First-principles data

formula; case; functional; remark; result
ZrO2:(Gd,Nb) in the polar Pca2₁ phase, on 12.5% and 12.5% of cation sites respectively; 0 GPa, Zr24Gd4Nb4O64 quasirandom supercell, single configuration; r2SCAN+rVV10; -; "effective coordination number of O 3.2; mean bond length of O 2.136 Å"
P42/nmc ZrO2 containing 3.12 cation% Gd, 3.12 cation% Ga and compensating vacancies on 1.56% of O sites; 0 GPa, Zr30GdGaO63 quasirandom supercell, single configuration; r2SCAN+rVV10; -; "effective coordination number of O 3.3; mean bond length of O 2.146 Å"
Er-doped tetragonal (P42/nmc) Hf0.5Zr0.5O2 with Er on 18.8% of cation sites and compensating vacancies on 4.69% of O sites; 0 GPa, Hf13Zr13Er6O61 quasirandom supercell, single configuration; r2SCAN+rVV10; "the tetragonal cell is distorted, and is tetragonal only on average; nearer to cubic than to tetragonal"; "effective coordination number of O 3.5; mean bond length of O 2.169 Å"
Al,F-codoped polar orthorhombic Hf0.5Zr0.5O2 (Pca2₁) with Al on 12.5% of cation sites and F on 6.25% of anion sites; 0 GPa, Hf14Zr14Al4O60F4 quasirandom supercell, single configuration; r2SCAN+rVV10; a more distorted form of the stress-free polar phase is lower; "effective coordination number of O 3.2; mean bond length of O 2.086 Å; effective coordination number of F 2.3; mean bond length of F 2.144 Å"
polar orthorhombic Hf0.5Zr0.5O2 (space group 29) with cation-site Gd at 6.25% and compensating O vacancies on 1.56% of the O sublattice; polar-phase (111) in-plane lattice, ε∥ = +3%, this phase in its lowest-energy epitaxial orientation, single quasirandom Hf15Zr15Gd2O63 supercell; r2SCAN+rVV10; -; "effective coordination number of O 3.3; mean bond length of O 2.151 Å"
monoclinic (P21/c) ZrO2 with Y on 6.25% of the cation sites, Ti on 3.12% of the cation sites and compensating vacancies on 1.56% of the O sites; stress-free, one quasi-random Zr29Y2TiO63 cell; r2SCAN+rVV10; -; "effective coordination number of O 3.4; mean bond length of O 2.139 Å"
La+Nb co-substituted HfO2 with the tetragonal P42/nmc structure (cation-site fractions: 12.5% La, 12.5% Nb); 0 GPa, Hf24La4Nb4O64 quasirandom supercell, single configuration; r2SCAN+rVV10; -; "effective coordination number of O 3.0; mean bond length of O 2.123 Å"
monoclinic Hf0.5Zr0.5O2, space group P21/c, with Ce substituted on 6.25% of the cation sublattice; polar-phase (111) in-plane lattice, ε∥ = +1%, this phase in its lowest-energy epitaxial orientation, single quasirandom Hf15Zr15Ce2O64 supercell; r2SCAN+rVV10; -; "effective coordination number of O 3.3; mean bond length of O 2.132 Å"